Within HSE06 on r2SCAN geometries, an O atom (bonded to 2 In and 2 Ga; to 2 In, 1 Ga and 1 Zn without the defect; 3.94 Å from the defect) at an O vacancy holding one H (charge -1; as H on metal; the missing O was bonded to 1 In, 1 Ga and 1 Zn; nearest metals Zn at 1.6 Å, In at 2.0 Å, Ga at 2.5 Å, Zn at 3.1 Å and Zn at 3.5 Å) in a-InGaZnO4 obtained at a quenching rate of 270 K ps⁻¹ (remark: such values missed their lab check; a learned potential made the glass; it may ionize in a larger cell; metals trap two of the electrons, and in HSE06 such forms are almost never as stable as charge +1; includes a lasting rearrangement of the glass) is found to have a NQCC C_Q for ¹⁷O of 1.39 MHz.
Within rev-vdW-DF2, the surface reaction CHCHCHC_ads → CHCHC_ads + CH_ads at the Al/Sc-terminated (111) surface of Al3Sc (remark: this method missed its lab check; a much lower path may exist) is found to have an intrinsic activation energy of the surface step, from the adsorbed reactant of 1.42 eV.
Ni incorporated on the Al sublattice in RuAl (ruthenium aluminide) [Pm-3m] was studied in r²SCAN (remark: not checked against measurements), where its relative formation energy of Ni (most stable site = 0) under extreme Ru-rich conditions, at which a native defect forms at no energy cost equals 0.28 eV, its relative formation energy of Ni (most stable site = 0) under extreme Al-rich conditions, at which a native defect forms at no energy cost equals 2.18 eV and its defect formation energy relative to the lowest-energy Ni site, with chemical potentials halfway between their extremes equals 1.23 eV.
A freestanding 1.12-nm-thick (110)-oriented thin film of Mo (molybdenum) [Im-3m] (5 atomic layers thick, top surface covered by an ordered nitrogen overlayer at 7.1 atoms nm⁻²) was studied in RPBE on rescaled r2SCAN geometries, where its density of states at the Fermi energy per conductor atom equals 0.679 states/(eV atom).
The reaction Hf(NMe2)4 → C8H23HfN4* + H* (by C-H scission; Hf(NMe2)4 = tetrakis(dimethylamido)hafnium) at a full inhibitor layer of trimethylamine (bound by NMe3 → C3H8N* + ½ H2; 3.2 per nm²) on bare Ru(0001) slab (1.57 nm² supercell, gas pressure 10 Pa) was studied in transition-state theory on optB88-vdW//r2SCAN+rVV10 (remark: not checked against measurements; with estimated vibrations), where its Arrhenius activation energy for reaction from the adsorbed state (250 °C) equals 1.23 eV, its base-10 logarithm of the unimolecular rate constant from the adsorbed state in s⁻¹ at 250 °C equals -3.2, its log10 of the reverse rate constant in s⁻¹ at 250 °C equals 8.0 and its lg of the reactive collision probability at the surface at 250 °C equals -14.2.
Within r²SCAN, an O atom (bonded to 2 In and 1 Zn; 3.75 Å from the defect) at interstitial H (charge -1; as H on metal; nearest metals In at 1.9 Å, In at 2.0 Å, In at 2.2 Å, Zn at 2.9 Å and In at 3.5 Å) in amorphous In-Ga-Zn oxide (In:Ga:Zn = 5:1:6) (remark: such values missed their lab check; a learned potential made the glass; usually not the lowest form at this charge; includes a lasting rearrangement of the glass) is found to have a NQCC C_Q for ¹⁷O of 2.72 MHz and a ηQ of 0.48.
Within PBEsol on rescaled r2SCAN geometries, an interstitial H atom in TiSi2 (titanium disilicide) [Fddd] (at 1 bar H2, assuming no compound formation) (remark: not checked against measurements) is found to have a log10 of the hydrogen solubility (atoms per host atom) at 100 °C of -8.0, a log10 of the hydrogen solubility (atoms per host atom) at 400 °C of -5.9 and a log10 of the hydrogen solubility (atoms per host atom) at 800 °C of -4.9.
Within HSE06-D3(BJ)//r2SCAN+rVV10, the etch step (*Si)2(*SiH)Si(OH) + HF(g) + H2O(g) → (*Si)2SiF(OH) + *SiH2 + H2O(g) (HF breaking the Si-Si dimer bond, with H2O as the proton's relay) on Si(100)-(2×1), with one OH and one H on each dimer, and every OH on the same side of the row (1.18 nm² cell) (remark: not checked against measurements) is found to have a combined adsorption energy of the two reactant molecules before reaction (negative = exothermic) of -1.12 eV and a ΔE (separated reactants → separated products) of -1.31 eV.
Within HSE06 ΔSCF on r2SCAN geometries, a Ga atom (neighbours O at 1.83, 1.84, 1.86 and 1.87 Å; nearest metal Zn at 2.84 Å) in amorphous In-Ga-Zn oxide (In:Ga:Zn = 2:1:3) (defect-free, quenched sample 2) (remark: not checked against measurements; a learned potential made the glass) is found to have a core-electron binding energy shift ΔCEBE of Ga 2p from the Ga mean in the defect-free film of 0.18 eV.
the decomposition of adsorbed PtO(acac) to adsorbed Pt(acac) and an adsorbed O atom on Pt(111) (acac: acetylacetonate) was studied in r2SCAN+rVV10//rev-vdW-DF2 (remark: the same calculation in rev-vdW-DF2 missed its lab check), where its intrinsic activation energy of the surface step, from the adsorbed reactant equals 0.77 eV.
Within r2SCAN with spin–orbit coupling + a Boltzmann size-effect model, TiRh3 [Pm-3m] (grain-boundary-free, perfectly rough surfaces (p = 0), orientationally averaged) (remark: not checked against measurements; its bulk resistivity comes from a calculation that missed its lab check) is found to have a thin-film resistivity at 295 K and 5 nm thickness of 19.7 μΩ·cm, a thin-film resistivity at 295 K and 10 nm thickness of 16.0 μΩ·cm, a thin-film resistivity at 295 K and 20 nm thickness of 14.1 μΩ·cm and a thin-film resistivity at 295 K and 50 nm thickness of 13.0 μΩ·cm.
the aqueous Ge(GeH3)(OH)2–H + F⁻ reaction (Ge–H scission, cluster model of germanium) (with 3 extra explicit water molecules and 1 M etchant, via an associative route other than the lowest route identified) was studied in r2SCAN-D4/SMD//B3LYP-D4 (remark: this method missed its lab check; ωB97M-V's barriers for Ge and SiGe are far above those from measured etch rates), where its effective activation Gibbs energy at 25 °C (maximum rise above the lowest preceding minimum, reactants included) equals 121.0 kJ mol⁻¹.